Calculated properties

With RPBE-D3//r2SCAN+rVV10, we obtain for AlCl3 on mixed Cl/NH-terminated β-Si3N4(0001), 6.0 Cl and 6.0 NH per nm² (coverage 0.67 per nm², intact) (remark: not checked against measurements) an adsorption energy (against half a free Al2Cl6 molecule) of 0.19 eV. With HSE06-D3//r2SCAN+rVV10, we obtain for AlCl3 adsorbed on silicon (100)-(2×1) with one OH and one H on every dimer, the OH groups lined up on the same side of the row (coverage 0.85 per nm², intact) (remark: not checked against measurements) an adsorption energy (against half a free Al2Cl6 molecule) of -1.36 eV. Calculations on O/NiAl(110) (Al–Ni-terminated surface) (1.4 O atoms/nm², most stable site) with rev-vdW-DF2 (remark: this method missed its lab check on pure metals) yield an adsorption energy (O taken from gaseous H2O minus H2, negative if exothermic) of -0.84 eV. Calculations on atomic H on the Ru(0001) surface (1.7 H atoms/nm², most stable site) with RPBE on rescaled rev-vdW-DF2 geometries (remark: the same calculation in rev-vdW-DF2 missed its lab check on pure metals) yield an adsorption energy (H taken from gaseous ½ H2, negative if exothermic) of -0.47 eV. Calculations on AlMe2Cl adsorbed on bare C54-TiSi2(001) (coverage 0.64 per nm², intact) with rev-vdW-DF2 (remark: not checked against measurements; the thin slab distorts; the surface is metastable, as it has a lower form; at best metastable, as a reacted form is lower in r2SCAN+rVV10) yield an adsorption energy (against half a free [AlMe2Cl]2 molecule) of -1.42 eV. With BEEF-vdW on rescaled rev-vdW-DF2 geometries, we obtain for atomic O on the ferromagnetic Co(0001) surface (2.1 O atoms/nm², most stable site) (remark: the same calculation in rev-vdW-DF2 missed its lab check on pure metals) an adsorption energy (O taken from gaseous H2O minus H2, negative if exothermic) of -0.18 eV. Calculations on the reaction GaH(g) → GaH* (adsorption of a growth species) on bare GaN(000-1)-2×2 surface with Ga adatoms (1.05 nm² cell) with rev-vdW-DF2//r2SCAN+rVV10 (remark: not checked against measurements; a bond of the slab itself opens; includes a rearrangement of the surface) yield an adsorption energy (negative if bound) of -3.12 eV. With r2SCAN+rVV10 on rescaled rev-vdW-DF2 geometries, we obtain for N/Pt(111) (2.1 N atoms/nm², most stable site) (remark: the same calculation in rev-vdW-DF2 missed its lab check on pure metals) an adsorption energy (N taken from gaseous NH3 minus 3/2 H2, negative if exothermic) of 1.08 eV. Calculations on AlMe2Cl adsorbed on α-cristobalite SiO2(101) with 4.9 NH2 per nm² (coverage 0.61 per nm², intact) with ωB97M-V//r2SCAN+rVV10 (remark: not checked against measurements; the surface is metastable, as it has a lower form) yield an adsorption energy (against half a free [AlMe2Cl]2 molecule) of -1.08 eV. Calculations on adsorbed BH3 on amorphous HfO2 at an OH coverage of 6.7 groups per nm² (coverage 0.84 per nm², intact) with ωB97M-V//r2SCAN+rVV10 (remark: not checked against measurements; one small patch, and a learned potential made the glass) yield an adsorption energy (against half a free B2H6 molecule) of -0.88 eV. Calculations on one NO on free-standing 1L h-BN with a ring hexavacancy (6 edge atoms, one H each) with HSE06-D3(BJ) on r2SCAN+rVV10 geometries (remark: r2SCAN+rVV10 missed its lab check on the few such cases measured; the molecule can also react with the sheet) yield an adsorption energy (in its physisorption well, negative if bound) of -0.095 eV. With RPBE-D3(0) on r2SCAN+rVV10 geometries, we obtain for one Ne atom on free-standing graphene with a six-atom hole (one ring) whose 6 rim atoms each carry one H (remark: r2SCAN+rVV10 missed its lab check on the few such cases measured) an adsorption energy (in its physisorption well, negative if bound) of -0.049 eV.